DFT results

formula; space group; functional; result
YPt4GaAl2; R-3m; r2SCAN meta-GGA; bulk resistivity times mean free path along the axis where the product is largest 40.3 ×10⁻¹⁶ Ω m²
CrB-type SrGe; -; r2SCAN meta-GGA; bulk resistivity times mean free path along the axis where the product is largest 94.3 ×10⁻¹⁶ Ω m²
PtCo3La2As4; #115; r2SCAN meta-GGA; bulk resistivity times mean free path along the axis where the product is largest 39.3 ×10⁻¹⁶ Ω m²
Sc6AsN2S3; C2/m; r2SCAN meta-GGA; bulk resistivity times mean free path along the axis where the product is largest 47.3 ×10⁻¹⁶ Ω m²
PtTaGe; #62; r2SCAN meta-GGA; bulk resistivity times mean free path along the axis where the product is largest 27.8 ×10⁻¹⁶ Ω m²
Mg4Ca3Ge4; #71; r2SCAN meta-GGA; bulk resistivity times mean free path along the axis where the product is largest 311 ×10⁻¹⁶ Ω m²
PdHf5Sb3; #193; r2SCAN meta-GGA; bulk resistivity times mean free path along the axis where the product is largest 39.4 ×10⁻¹⁶ Ω m²
Ga2Pt2Sr; #129; r2SCAN meta-GGA; bulk resistivity times mean free path along the axis where the product is largest 34.4 ×10⁻¹⁶ Ω m²
Zn8Ni; #139; r2SCAN meta-GGA; bulk resistivity times mean free path along the axis where the product is largest 11.0 ×10⁻¹⁶ Ω m²
Ga2Ag3Ca; #191; r2SCAN meta-GGA; bulk resistivity times mean free path along the axis where the product is largest 17.0 ×10⁻¹⁶ Ω m²
Ga4InBa2Ge3; #115; r2SCAN meta-GGA; bulk resistivity times mean free path along the axis where the product is largest 313 ×10⁻¹⁶ Ω m²
HfNi6Ga6; Immm; r2SCAN meta-GGA; "bulk resistivity times mean free path along the axis where the product is largest 23.0 ×10⁻¹⁶ Ω m²; degree of spin polarization of the current 0.0 %"